ωB97X-D3(BJ) run on gaseous C2H3F⁺, doublet, cation of: fluoroethylene finished: q_Hirshfeld(CH2 group) = 0.46 e, q_Hirshfeld(CH group) = 0.44 e, stockholder (Hirshfeld) charge on F = 0.10 e, Hirshfeld spin population of the CH2 fragment = 0.56, Hirshfeld spin population of the CH fragment = 0.32, F Hirshfeld spin population = 0.13
ωB97X-D3(BJ) run on gaseous styrene finished: q_Hirshfeld(CH2 group) = 0.00 e, least positive CH fragment charge (Hirshfeld) = 0.00 e, Hirshfeld charge of the most positive CH group = 0.01 e, Hirshfeld net atomic charge of the C with no bonded H neighbors = -0.01 e